| Crystal | Space group | System | Theory | Remark | Result |
|---|---|---|---|---|---|
| C-type Y2O3 | - | Cl-on-O substitution, charge 0, spin 1/2, about C1 symmetry, nucleus: Y with 6 O at 2.23 to 2.37 Å, 3.54 Å from the atom with the most spin | HSE06 | - | integrated spin magnetization in the atom's Voronoi volume 0.140 electrons; s-orbital spin population in the atom's PAW sphere 0.006 electrons; p-projected spin magnetization within the atom's PAW sphere 0.023 electrons; d contribution to the site's PAW-sphere spin magnetisation 0.068 electrons; f-orbital spin population in the atom's PAW sphere 0.004 electrons |
| c-Si | - | substitutional Ga impurity adjacent to a substitutional Au impurity, charge -1, spin 1/2, about Cs symmetry, nucleus: Si with 3 Si at 2.32 to 2.36 Å and 1 Au at 2.36 Å, 4.1 Å from the atom with the most spin | PBEsol on HSE06 geometries | - | integrated spin magnetization in the atom's Voronoi volume 0.013 electrons |
| HfZrO4 | Pc | Co on Hf's site, polar orthorhombic phase, Hf and Zr in alternate (001) planes, charge -2, spin 3/2, about C1 symmetry, nucleus: Hf with 7 O at 2.04 to 2.30 Å, 3.71 Å from the atom with the most spin | r²SCAN on HSE06 geometries | - | integrated spin magnetization in the atom's Voronoi volume 0.002 electrons |
| zircon-type HfSiO4 | - | Fe-on-Hf substitution, charge -2, spin 2, about D2d symmetry, nucleus: Si with 4 O at 1.60 to 1.64 Å, 2.99 Å from the atom with the most spin, mean of 2 alike | DD-PBE0 on HSE06 geometries | - | integrated spin magnetization in the atom's Voronoi volume 0.000 electrons |
| monoclinic Ga2O3 | - | Ti-on-Ga substitution adjacent to a Si-on-Ga substitution, charge +1, spin 1/2, on the Ga site with 4 O at a mean 1.84 Å and the Ga site with 6 O at a mean 2.00 Å, about Cs symmetry, nucleus: Ti with 6 O at 1.96 to 2.14 Å, part of the defect and with the most spin | r²SCAN on HSE06 geometries | - | integrated spin magnetization in the atom's Voronoi volume 0.867 electrons |
| m-HfO2 | - | W-on-Hf substitution adjacent to a Sn-on-Hf substitution, charge -1, spin 1/2, about C1 symmetry, nucleus: W with 7 O at 2.03 to 2.18 Å, part of the defect and with the most spin | r²SCAN on HSE06 geometries | this charge is never the stable one; may be spin-contaminated | integrated spin magnetization in the atom's Voronoi volume 1.376 electrons |
| zincblende GaP | F-43m | Sn-on-P substitution, charge +1, spin 1, about C3v symmetry, nucleus: P with 4 Ga at 2.32 to 2.37 Å, 3.99 Å from the atom with the most spin, mean of 3 alike | HSE06 | the ground state is unsure | integrated spin magnetization in the atom's Voronoi volume 0.023 electrons; p-projected spin magnetization within the atom's PAW sphere 0.013 electrons; d contribution to the site's PAW-sphere spin magnetisation 0.001 electrons |
| rutile SnO2 | P42/mnm | In-on-Sn substitution adjacent to a Ga-on-Sn substitution, charge -1, spin 1/2, about Cs symmetry, nucleus: Sn with 6 O at 2.02 to 2.10 Å, 3.77 Å from the atom with the most spin | HSE06 | - | integrated spin magnetization in the atom's Voronoi volume 0.000 electrons |